First-principles data

formula, symmetry, theory, result
Mn5Cr(PO4)6, P1, r2SCAN+U, Vzz(Cr) 1.50 ×10²¹ V/m²; η of the EFG at Cr 0.41; magnitude of the Cr quadrupole coupling constant 5.42 MHz; max. NQR freq. (Cr) 2.79 MHz
Sr6ZnGa, I4/mmm, r2SCAN, ΔHf -0.15 eV per atom
Fr2NiH4, P4_2/mnm, r2SCAN, electron effective mass m* 1.70 m₀
Ba8As5Se, I-4, r2SCAN+rVV10, closest Ba–As contact distance 3.28 Å; closest Ba–Se contact distance 3.31 Å